compound & space group & system & functional & remark & result \\
\hline
hexagonal gallium mononitride & - & complex of P incorporated on the N sublattice and Ge incorporated on the Ga sublattice, in the q = +1 charge state & DFT-r2SCAN & - & average partial charge from Bader analysis of 3 nitrogen atoms 2.4 Å away from the defect center -1.60 e; average partial charge from Bader analysis of 3 gallium atoms 2.8 Å away from the defect center 1.46 e; q_Bader(Ga) for one atom 3.0 Å from the defect center 1.63 e; average partial charge from Bader analysis of 4 gallium atoms 3.3 Å away from the defect center 1.62 e; average partial charge from Bader analysis of 2 gallium atoms 3.8 Å away from the defect center 1.62 e; average partial charge from Bader analysis of 2 gallium atoms 4.0 Å away from the defect center 1.62 e \\
polar orthorhombic (Pca21) ZrO2 with Ce on 6.25% of the cation sites & - & +3% biaxially strained (111) film, disorder represented by a single Zr30Ce2O64 SQS, concerted polarization flip along the tetragonal pathway & DFT (LDA) & the same calculation in r2SCAN+rVV10 missed its lab check; probably an upper bound; the tetragonal structure is distorted; real films switch at far lower fields & intrinsic coercive field from the maximum slope of the switching path, forward 11.2 MV/cm; E_c (intrinsic, max. path slope, backward) 6.9 MV/cm \\
surface step CH2CH* + O* → CH2C* + OH* on the (0001) face of cobalt & - & - & rev-vdW-DF2 & - & breaking C-H bond distance at the TS 1.41 angstrom; hydrogen-oxygen distance in the activated complex (bond being formed) 1.31 angstrom; imaginary frequency of the transition state (magnitude, rigid slab) 1496 1/cm; Bader charge on the adsorbate in the transition state (net) -1.21 e; change in forward activation energy on including zero-point energy -0.12 eV \\
formation of ring-opened BBB* from cyclo[BBB]* on molybdenum (321) & - & - & harmonic transition-state theory on r2SCAN+rVV10//rev-vdW-DF2 & the same calculation in rev-vdW-DF2 missed its lab check on barriers & log10 k_f(200 °C) in s⁻¹ 12.0; log10 k_f(300 °C) in s⁻¹ 12.2; log10 k_f(400 °C) in s⁻¹ 12.4; log10(k_rev/s⁻¹) at 300 °C 9.2 \\
InCp adsorbed on bare β-Ga2O3(010) & - & coverage 0.73 per nm², intact & r2SCAN+rVV10 & partly dissociated, with a bond stretched by over 18%; the surface is metastable, as it has a lower form & Bader net charge on the adsorbed molecule or its fragments 0.46 e; ΔE_vac on adsorption -0.99 eV \\
amorphous InGaZnO4 with a low mass density of 4.75 g cm⁻³ & - & O atom (bonded to 2 Ga and 1 Zn; 3.54 Å from the defect) at interstitial H (charge -1; as a hydroxyl; nearest metals Zn at 2.5 Å, In at 2.8 Å, Ga at 2.9 Å, In at 2.9 Å and Ga at 3.5 Å) & LAK on r2SCAN geometries & such values missed their lab check; a learned potential made the glass; it may ionize in a larger cell; metals trap two of the electrons, and in HSE06 such forms are almost never as stable as charge +1; includes a lasting rearrangement of the glass & ¹⁷O quadrupole coupling constant (C_Q) 5.42 MHz \\
surface reaction Ta(CH3)3Cl* + Al(CH3)2Cl2* ⟶ Ta(CH3)4Cl* + Al(CH3)Cl2* on the Al-terminated Al3Ta(110) slab & - & - & rev-vdW-DF2 & the saddle is only one stage's, and another may be higher; DFT didn't follow the whole path & breaking Al-C bond distance at the TS 3.54 angstrom; tantalum-carbon distance in the activated complex (bond being formed) 2.28 angstrom; imaginary frequency of the transition state (magnitude, rigid slab) 21 1/cm; Bader charge on the adsorbate in the transition state (net) -2.07 e; change in forward activation energy on including zero-point energy 0.08 eV \\
isolated neutral Be–Ga atom pair & - & lowest-energy state found, separate α and β spatial orbitals & scalar-relativistic r2SCAN & - & ⟨S²⟩(R = 0.35 Å) 0.76; ⟨S²⟩(R = 0.4 Å) 0.76; ⟨S²⟩(R = 0.45 Å) 0.76; ⟨S²⟩(R = 0.5 Å) 0.76; ⟨S²⟩(R = 0.6 Å) 0.76; ⟨S²⟩(R = 0.7 Å) 3.75 \\
amorphous SiO2 with 4.1 OH/nm² & - & triethylaluminium adsorbed, at a gas pressure of 10 Pa, in a 1.45 nm² simulation cell & transition-state theory on ωB97M-V//r2SCAN+rVV10 & not checked against measurements; one patch of a glass that a learned potential made; the slab has a lower form & log₁₀ of the equilibrium fractional surface coverage of the undissociated molecule at 250 °C, reactions excluded -4.9 \\
SiON wet-etch step in which H3PO4 cleaves the Si-N bond of the model cluster Si(OSiH3)(NH2)2-NHSiH3 in water & - & 3 extra explicit H2O, [etchant] = 1 M, associative pathway & ωB97M-V/SMD//B3LYP-D4 & this method missed its lab check & Gibbs free energy of the third intermediate (adduct) relative to the separated reactants at 25 °C -40.9 kJ/mol; G(TS4) − G(separated reactants) for H transfer at 25 °C -8.3 kJ/mol; free energy ΔG of the fourth reaction intermediate referenced to infinitely separated reactants (adduct, 25 °C) -56.0 kJ/mol; relative Gibbs energy of transition state 5 (Si–N scission, 25 °C, separated reactants = 0) -23.3 kJ/mol; ΔG of the product complex vs. separated reactants (25 °C) -31.9 kJ/mol \\
4H-carborundum & P6_3mc, #186 & complex of a Si-site vacancy and F incorporated on the C sublattice, 4H polytype, charge +2, spin 3/2, on the hexagonal site of Si and the quasi-cubic site of C, about Cs symmetry, nucleus: Si with 4 C at 1.84 to 1.89 Å, 1.84 Å from the atom with the most spin, mean of 4 alike & PBEsol on HSE06 geometries & a state with opposed spins is lower; not HSE06's ground state; the isotropic part lacks core polarization & ²⁹Si isotropic hyperfine coupling constant 8.34 MHz; anisotropic ²⁹Si hyperfine constant b (A∥ = a + 2b) 0.13 MHz \\
CH2NH(a) → CHNH(a) + H(a) on NiSi(111)-Ni/Si & - & - & rev-vdW-DF2 & this method missed its lab check & reaction barrier measured from the adsorbed reactant 0.84 eV; saddle-point energy with respect to the gaseous reactant -1.61 eV \\
SF6 on β-Si3N4(0001) (6.0 F/nm², 6.0 NH/nm²) & - & molecularly adsorbed at 0.67 per nm² & r2SCAN+rVV10 & - & surface preparation energy (distortion to the adsorption geometry) 0.00 eV; adsorbate preparation energy 0.01 eV; interaction energy of the strained adsorbate and surface in the distortion/interaction analysis -0.32 eV; ΔE_c,nl on adsorption (nonlocal dispersion term) -0.23 eV \\
near-interfacial V_O in an amorphous Al2O3/SiO2 bilayer, both layers amorphous & - & at a depth of 4.4 Å in amorphous Al2O3 from interface 1, 3-fold coordinated by Al & HISS & one site in one model; a metastable level in HSE06; the glass itself may hold the carrier; the same calculation in HSE06 missed its lab check & (0/-1) charge transition level above the VBM of amorphous Al2O3 6.24 eV; (-1/-2) charge transition level above the VBM of amorphous Al2O3 6.03 eV \\
elementary step SiH3CH3* → CH3* + SiH3* on Si-terminated IrSi(011) (b < a < c setting) & - & - & rev-vdW-DF2 & it probably has a faster way to split; further bonds break past the saddle & breaking C-Si bond distance at the TS 2.38 angstrom; imaginary frequency of the transition state (magnitude, rigid slab) 261 1/cm; Bader charge on the adsorbate in the transition state (net) -0.12 e; change in forward activation energy on including zero-point energy -0.06 eV \\
interstitial O2 in amorphous In-Ga-O (In:Ga = 1:2) & - & adjacent to a void, where the charge 0 state is a triplet O2 molecule with no metal bound to either O & DFT-HSE06 & a learned potential made the glass; not checked against measurements, and a related check on crystals missed; one site in one model & (−2/0) transition level below the conduction band 1.06 eV; (−1/0) acceptor level below the conduction band 1.48 eV; (−2/−1) double acceptor level below the conduction band 0.64 eV \\
iridium thermal ALD on the Ir(111) surface by alternating IrCl(CO)3 and HCHO pulses & - & doses: 10 Pa for 2 s then 100 Pa for 10 s, with 5 s purges & a mean-field microkinetic model on r2SCAN+rVV10//rev-vdW-DF2 (worse than guessing on published processes) & this model missed its lab check; the model has no sink for the precursor's carbon, so any that stays limits growth; no growth of Ir, with solid C favoured; that may be false, as this functional puts deposition too far uphill & net number of Ir atoms deposited per unit area per cycle at 100 °C 0.00 atoms/nm² \\
180° polarization domain wall on (11-20) in wurtzite-structure ZnO & - & armchair IDB, ε_11 = ε_22 = -2% (3 = polar axis) & HSE06 on r2SCAN+rVV10 geometries & not checked against measurements; small changes of the gap are unreliable & calculated bandgap energy (of a single domain, on the supercell's k-mesh) 2.51 eV; calculated bandgap energy (with the walls, on the supercell's k-mesh) 2.53 eV; valence band maximum referenced to the monodomain VBM 0.03 eV; conduction-band edge shift relative to a single domain 0.05 eV \\
an adlayer of OH on Al/Ir-terminated IrAl(110) & - & 1.02 nm² cell & r2SCAN+rVV10//rev-vdW-DF2 & not checked against measurements & integral formation energy per adsorbate at 1.0 nm⁻², H2O(g)/H2(g) references -0.67 eV; integral formation energy per adsorbate at 3.9 nm⁻², H2O(g)/H2(g) references -0.76 eV \\
V_O near the SiO2/Si0.75Ge0.25(001) interface, Si0.75Ge0.25 strained to Si & - & at a depth of 0.7 Å in amorphous SiO2 from interface 2, 2-fold coordinated by Si & HISS & one site in one model; shallow levels aren't counted & charge state with the lowest formation energy at every Fermi level in the Si0.75Ge0.25 gap 0.00 e \\
the reaction Ru(dmbd)(CO)3(g) + 10 N2O(g) → Ru(s) + 4 CO2(g) + 5 CO(g) + 5 H2(g) + 10 N2(g) & - & dmbd: 2,3-dimethylbutadiene & rev-vdW-DF2 & this method missed its lab check, putting depositions too far uphill & electronic energy of reaction -16.53 eV; Gibbs free energy change at 200 °C for gaseous reactants and products each at 1 bar -26.87 eV; Gibbs free energy change at 300 °C for gaseous reactants and products each at 1 bar -28.69 eV; Gibbs free energy change at 400 °C for gaseous reactants and products each at 1 bar -30.52 eV \\
adlayer of CoCp on Co/Si-terminated CoSi(100) & - & slab cell with a surface area of 1.56 nm² & rev-vdW-DF2 & not checked against measurements; the program warned about an electronic state & average formation energy per adsorbate at a coverage of 1.3 nm⁻², relative to bulk Co and gas-phase CH4 and H2 4.28 eV; average formation energy per adsorbate at a coverage of 4.5 nm⁻², relative to bulk Co and gas-phase CH4 and H2 5.32 eV \\
subsurface interstitial S under the Al(111) surface & - & 2.0 S atoms/nm², most stable site 2.15 to 4.3 Å deep & r2SCAN+rVV10 on rescaled rev-vdW-DF2 geometries & the same calculation in rev-vdW-DF2 missed its lab check on pure metals; a host atom moved far off its site & E_abs(S) relative to gas-phase H2S minus H2 (negative = energetically favorable) 1.85 eV; E_rel with respect to S_ads 3.74 eV \\
isolated neutral Ar–Sc atom pair & - & best candidate found for the electronic ground state & scalar-relativistic r2SCAN & - & HOMO eigenvalue at an interatomic distance of 3 Å -3.45 eV; HOMO eigenvalue at an interatomic distance of 3.25 Å -3.53 eV; HOMO eigenvalue at an interatomic distance of 3.5 Å -3.58 eV \\